At the DFT (PBEsol) level, F4 Ge1 Si3 Sr4 in Pm shows a volume of 19.9 Å³/atom. At the DFT (PBEsol) level, Ga substituting for Os in Rb2OsF2Br4 in C2/m (1 in 4) shows a calculated gap between filled and empty levels of 0.000 eV. At the rVV10 level, Mo1 S6 Sn1 W1 in Cm shows a shear modulus (Hill average) of 22.34 GPa, a Young's modulus (Hill average) of 56.71 GPa and a Poisson's ratio (Hill average) of 0.269. At the r²SCAN+SOC level, Ba1 Mg5 Pt2 (010) in Immm (12.2 Å slab) shows a surface energy of 0.77 J/m2. According to DFT (PBEsol), antimony on the selenium site (Sb$_{Se}$) in Hg1 Mg3 Se4 in P-43m (1 out of 16) has a substitution energy of 2.92 eV. According to r²SCAN+D3(BJ), phosphorus on the sulfur site (P$_{S}$) (site 1 of 3) in wurtz-stannite Ag$_{2}$CdGeS$_{4}$ (1 out of 16) has a net spin moment of the cell of 1 μB and a largest spin moment on one atom of 0.305 μB. At the DFT (PBEsol) level, Fe5GaAl4 in P4/mmm shows a volume of 11.5 Å³/atom. According to r2SCAN meta-GGA, the (101) surface of VPt3Zn2 in P4/mmm (10.7 Å film) (remark: doubtful: the cell, or its vacuum, may be too small for this result) has a surface energy of 1.97 J/m2. At the vdW-DF2 level, a neutral missing hydrogen atom (v$_{H}$) in cubic antiperovskite Na$_{3}$TeH (40-atom supercell) shows a net spin moment of the cell of 1 μB and a largest spin moment on one atom of 0.114 μB. According to PBEsol+DMFT, As2 Fe1 Hf1 Zr5 in Amm2 has a largest lasting moment of a d shell in the paramagnet of 0.306 μB, a largest instantaneous moment of a d shell of 1.781 μB and a mass enhancement of the quasiparticles of 1.083. At the DFT (PBEsol) level, Al8 Cu1 Pt3 Ti4 in I4/mmm shows an energy of mixing from TiCuAl2 and TiPtAl2 in the P4/mmm structure of -11.27 meV/atom. According to HSEsol, Al3 Y4 Zn1 (110) in P4/mmm (5.0 Å slab) (remark: doubtful) has a density of states within about 0.2 eV of the Fermi level of 0.591 states/eV per atom.